DFT results

| compound | system | theory | remark | result |
|---|---|---|---|---|
| α-cristobalite SiO2(101) with 4.9 single silanols per nm² | etch step (*NH)3SiF + H(g) → (*NH)2SiF• + *NH2 (H• breaking the Si-N back bond, from the N side; NH in place of three of the site's O neighbours), 1.63 nm² cell | r2SCAN+rVV10 | this method missed its lab check on barriers; semilocal DFT tends to lower or remove radicals' barriers; the saddle covers only part of the step | reaction barrier with respect to the adsorbed reactant 0.88 eV; ETS − E_separated reactants 0.81 eV; reverse activation barrier relative to an intermediate 0.69 eV; effective barrier, defined as the largest rise from any state to a later state 0.88 eV |
| Si(111) with every top Si atom bearing a single Cl | etch step Cl2(g) → Cl (held as an anion, near the surface but with no covalent bond to it) + Cl (on its neighbour Si and a further Si), with the surface's Si-Si parted (the first reaction of Cl2 near the Si-Si back bond of (*Si)3SiCl), lateral cell area of 1.15 nm² | HSE06-D3(BJ)//r2SCAN+rVV10 with a ωB97M-V cluster correction | r2SCAN+rVV10 missed its lab check on barriers; another bond may react more easily | reaction barrier with respect to the adsorbed reactant 2.06 eV; ETS − E_separated reactants 1.93 eV; energy barrier for the back reaction 0.17 eV; effective barrier, defined as the largest rise from any state to a later state 2.06 eV |
| hydroxylated m-HfO₂(-111), OH_t = 2.3 nm⁻² and OH_br = 2.3 nm⁻² (t = terminal, br = bridging) | reaction O-Hf(NEtMe)3* → O-HfH(NEtMe)2* + MeN=CHMe (β-hydride elimination; following O-H* + Hf(NEtMe)4 → O-Hf(NEtMe)3* + HNEtMe; the grafted Hf is bonded to two O of the surface), 1.31 nm² slab cell | HSE06-D3(BJ)//r2SCAN+rVV10 | not checked against measurements | barrier height 2.13 eV; activation energy of the reverse reaction starting from the adsorbed products 0.34 eV; overall reaction barrier, maximum energy rise from any state to a subsequent state, including product desorption 2.25 eV |
| a-Si₃N₄ with an areal density of 4.3 per nm² for NH₂ and 4.3 per nm² for NH | reaction NH2* + phenol → OPh* + NH3, lateral cell area: 1.16 nm² | rev-vdW-DF2//r2SCAN+rVV10 | r2SCAN+rVV10 missed its lab check on barriers; its edge-sharing tetrahedra may be unusually reactive; one patch of a glass that a learned potential made; the slab has a lower form | energy barrier with respect to the adsorbed state 1.13 eV; energy of the transition state with respect to the separated reactants 0.12 eV |
| Si₀.₅Ge₀.₅(100)-2×1 capped with one F per dimer atom | etch step F2(g) → F (on a further Si and a further Ge) + F (on its neighbour Ge), with the surface's Si-Ge parted (the first reaction of F2 near the Ge-Ge back bond of (*Ge)2(*SiF)GeF), lateral cell area of 1.22 nm² | rev-vdW-DF2//r2SCAN+rVV10 | r2SCAN+rVV10 missed its lab check on barriers; another bond may react more easily; one random arrangement of the alloy | reaction barrier with respect to the adsorbed reactant 0.02 eV; ETS − E_separated reactants -0.17 eV; energy barrier for the back reaction 4.69 eV; effective barrier, defined as the largest rise from any state to a later state 0.02 eV |